1. (101)-oriented alpha-cristobalite SiO2 with a silanol number of 4.9 OH/nm2 (all single silanols), reaction O-BBr2* + H2O → O-BBr(OH)* + HBr (co-reactant's ligand exchange; following O-H* + BBr3 → O-BBr2* + HBr; the grafted B is bonded to one O of the surface), computational cell spanning 1.63 nm^2: transition-state theory on HSE06-D3(BJ)//r²SCAN+rVV10 (remark: r2SCAN+rVV10 missed its lab check on barriers; the products lie above the transition state) log10 of the rate constant (s⁻¹) for reaction from the adsorbed state at 100 °C 7.3, log10 of the rate constant (s⁻¹) for reaction from the adsorbed state at 200 °C 8.5, log10 of the rate constant (s⁻¹) for reaction from the adsorbed state at 300 °C 9.2, log10 of the rate constant (s⁻¹) for reaction from the adsorbed state at 400 °C 9.7